DFT results

Sn2Ge3Se2Te3 (Cm, #8), -3% biaxial strain in the (001) plane by PBEsol → longest distance from Sn to its first shell of neighbours 3.180 Å
TiSiO4 (P2), +3% uniaxial strain along [001] by SevenNet-l3i5 (machine-learned potential) → lowest optical phonon at the zone centre (negative if imaginary) 28.36 cm⁻¹